DFT results

We ran r2SCAN on Cm2Sn2O7 [Fd-3m] and found that its number of electrons in occupied 6d states per curium atom is 1.1, its ε_6d − E_VBM (Cm, occupied states) is -3.43 eV, its number of electrons in occupied 5f states per curium atom is 7.1, its ε_5f − E_VBM (Cm, occupied states) is -1.20 eV, its number of 5s electrons per tin atom in filled states is 0.6 and its normalized first moment of the occupied Sn 5s projected density of states about the VBM is -6.97 eV. When C6H8B2O4 [P-1] is calculated with r²SCAN+rVV10, the number of 2p electrons per carbon atom in filled states is 2.9, the normalized first moment of the occupied C 2p projected density of states about the VBM is -3.98 eV, the number of 1s electrons per hydrogen atom in filled states is 0.5, the normalized first moment of the occupied H 1s projected density of states about the VBM is -6.15 eV, the number of 2p electrons per boron atom in filled states is 1.3 and the normalized first moment of the occupied B 2p projected density of states about the VBM is -5.25 eV. We ran r²SCAN+U on trigonal K3ZnMn2F9 [P-3m1] and found that its number of 2p electrons per fluorine atom in filled states is 5.8 and its normalized first moment of the occupied F 2p projected density of states about the VBM is -4.22 eV. We ran r²SCAN+rVV10 on Tl3AgU2Te6 [C2/m] and found that its number of 6s electrons per thallium atom in filled states is 1.9, its Tl 6s-band center vs. EF (occupied states) is -5.02 eV, its number of 6p electrons per thallium atom in filled states is 1.1, its number of 4d electrons per silver atom in filled states is 9.9, its Ag 4d-band center vs. EF (occupied states) is -3.80 eV and its number of 6d electrons per uranium atom in filled states is 2.5. We ran r2SCAN on HfV4In [F-43m] and found that its number of 5d electrons per hafnium atom in filled states is 3.1, its Hf 5d-band center vs. EF (occupied states) is -1.71 eV, its number of 3d electrons per vanadium atom in filled states is 4.0, its V 3d-band center vs. EF (occupied states) is -1.45 eV, its number of 5s electrons per indium atom in filled states is 1.1 and its In 5s-band center vs. EF (occupied states) is -6.58 eV. We ran r2SCAN on monoclinic AlRuO4 [P2_1/c] and found that its number of 3p electrons per aluminum atom in filled states is 0.6, its normalized first moment of the occupied Al 3p projected density of states about the VBM is -4.84 eV, its number of 4d electrons per ruthenium atom in filled states is 5.6, its normalized first moment of the occupied Ru 4d projected density of states about the VBM is -4.41 eV, its number of 2p electrons per oxygen atom in filled states is 4.9 and its normalized first moment of the occupied O 2p projected density of states about the VBM is -3.67 eV. When monoclinic Gd3(BO3)2F3 [C2/c] is calculated with r2SCAN, the number of 2p electrons per oxygen atom in filled states is 4.9, the normalized first moment of the occupied O 2p projected density of states about the VBM is -2.52 eV, the number of 2p electrons per fluorine atom in filled states is 5.6 and the normalized first moment of the occupied F 2p projected density of states about the VBM is -3.21 eV. We ran r2SCAN on Au2InGa3 [P-1] and found that its number of 4s electrons per gallium atom in filled states is 1.3, its Ga 4s-band center vs. EF (occupied states) is -6.08 eV, its number of 4p electrons per gallium atom in filled states is 2.0 and its Ga 4p-band center vs. EF (occupied states) is -3.93 eV. When triclinic C14H14Cl2N2OZn [P-1] is calculated with r²SCAN+rVV10, the number of 2p electrons per carbon atom in filled states is 2.8, the normalized first moment of the occupied C 2p projected density of states about the VBM is -5.09 eV, the number of 2p electrons per oxygen atom in filled states is 4.1, the normalized first moment of the occupied O 2p projected density of states about the VBM is -4.93 eV, the number of 3p electrons per chlorine atom in filled states is 5.7 and the normalized first moment of the occupied Cl 3p projected density of states about the VBM is -1.71 eV. When Sc2Ru3Si4 [C2/c] is calculated with r2SCAN, the number of 3d electrons per scandium atom in filled states is 1.9, the Sc 3d-band center vs. EF (occupied states) is -2.43 eV, the number of 4d electrons per ruthenium atom in filled states is 7.5, the Ru 4d-band center vs. EF (occupied states) is -2.93 eV, the number of 3p electrons per silicon atom in filled states is 2.8 and the Si 3p-band center vs. EF (occupied states) is -4.09 eV. We ran r²SCAN+rVV10 on monoclinic K3InBr6 [P2_1/c] and found that its number of 3p electrons per potassium atom in filled states is 6.0, its normalized first moment of the occupied K 3p projected density of states about the VBM is -11.67 eV, its number of 5s electrons per indium atom in filled states is 0.9, its normalized first moment of the occupied In 5s projected density of states about the VBM is -5.22 eV, its number of 5p electrons per indium atom in filled states is 1.5 and its number of 4p electrons per bromine atom in filled states is 5.6. When orthorhombic CaNiSn [Pnma] is calculated with r2SCAN, the number of 3d electrons per nickel atom in filled states is 9.0, the Ni 3d-band center vs. EF (occupied states) is -1.52 eV, the number of 5s electrons per tin atom in filled states is 1.6, the Sn 5s-band center vs. EF (occupied states) is -7.57 eV, the number of 5p electrons per tin atom in filled states is 3.5 and the Sn 5p-band center vs. EF (occupied states) is -2.50 eV. We ran r2SCAN on tetragonal Ce2NiGa10 [I4/mmm] and found that its number of 5d electrons per cerium atom in filled states is 2.1, its Ce 5d-band center vs. EF (occupied states) is -2.95 eV, its number of 4f electrons per cerium atom in filled states is 1.2, its Ce 4f-band center vs. EF (occupied states) is -0.52 eV, its number of 3d electrons per nickel atom in filled states is 8.9 and its Ni 3d-band center vs. EF (occupied states) is -2.27 eV. When monoclinic Au5In2Al [Cm] is calculated with r2SCAN, the number of 3p electrons per aluminum atom in filled states is 2.2 and the Al 3p-band center vs. EF (occupied states) is -4.22 eV. When orthorhombic Ti3GaC [Cmcm] is calculated with r2SCAN, the number of 2p electrons per carbon atom in filled states is 3.4 and the C 2p-band center vs. EF (occupied states) is -3.49 eV. When monoclinic Y2CuP2O [C2/m] is calculated with r2SCAN, the number of 4d electrons per yttrium atom in filled states is 1.7, the normalized first moment of the occupied Y 4d projected density of states about the VBM is -4.03 eV, the number of 3d electrons per copper atom in filled states is 9.7, the normalized first moment of the occupied Cu 3d projected density of states about the VBM is -3.48 eV, the number of 3p electrons per phosphorus atom in filled states is 3.9 and the normalized first moment of the occupied P 3p projected density of states about the VBM is -3.48 eV. We ran r2SCAN on half-Heusler MnNiAs and found that its number of 4p electrons per arsenic atom in filled states is 4.0 and its As 4p-band center vs. EF (occupied states) is -4.29 eV. We ran r2SCAN on trigonal ThScZn2Ga2 [P-3m1] and found that its number of 6d electrons per thorium atom in filled states is 3.2, its Th 6d-band center vs. EF (occupied states) is -2.06 eV, its number of 5f electrons per thorium atom in filled states is 0.4, its Th 5f-band center vs. EF (occupied states) is -1.58 eV, its number of 3d electrons per scandium atom in filled states is 2.0 and its Sc 3d-band center vs. EF (occupied states) is -1.94 eV. When La2RuIn [Cmcm] is calculated with r2SCAN, the number of 5d electrons per lanthanum atom in filled states is 2.1, the La 5d-band center vs. EF (occupied states) is -1.78 eV, the number of 4f electrons per lanthanum atom in filled states is 0.2, the La 4f-band center vs. EF (occupied states) is -1.51 eV, the number of 4d electrons per ruthenium atom in filled states is 7.4 and the Ru 4d-band center vs. EF (occupied states) is -1.86 eV. When orthorhombic Y2Ni2Sn3 [Cmcm] is calculated with r2SCAN, the number of 4d electrons per yttrium atom in filled states is 2.2, the Y 4d-band center vs. EF (occupied states) is -2.30 eV, the number of 3d electrons per nickel atom in filled states is 8.9, the Ni 3d-band center vs. EF (occupied states) is -1.62 eV, the number of 5s electrons per tin atom in filled states is 1.4 and the Sn 5s-band center vs. EF (occupied states) is -7.78 eV. When rhombohedral Sc3Ir4In [R-3m] is calculated with r2SCAN, the number of 3d electrons per scandium atom in filled states is 1.9, the Sc 3d-band center vs. EF (occupied states) is -2.92 eV, the number of 5d electrons per iridium atom in filled states is 8.1, the Ir 5d-band center vs. EF (occupied states) is -2.94 eV, the number of 5s electrons per indium atom in filled states is 1.1 and the In 5s-band center vs. EF (occupied states) is -6.96 eV. We ran r²SCAN+rVV10 on monoclinic NaBiCuBr5 [C2/c] and found that its number of 6s electrons per bismuth atom in filled states is 2.0, its normalized first moment of the occupied Bi 6s projected density of states about the VBM is -10.73 eV, its number of 6p electrons per bismuth atom in filled states is 2.0, its number of 3d electrons per copper atom in filled states is 9.8, its normalized first moment of the occupied Cu 3d projected density of states about the VBM is -0.61 eV and its number of 4p electrons per bromine atom in filled states is 5.5. We ran r2SCAN on orthorhombic TiCuGa [Imma] and found that its number of 4p electrons per gallium atom in filled states is 2.8 and its Ga 4p-band center vs. EF (occupied states) is -3.66 eV. We ran r²SCAN+rVV10 on orthorhombic LiTl2SnI5 [Cmc2_1] and found that its number of 5p electrons per iodine atom in filled states is 5.3 and its normalized first moment of the occupied I 5p projected density of states about the VBM is -1.86 eV.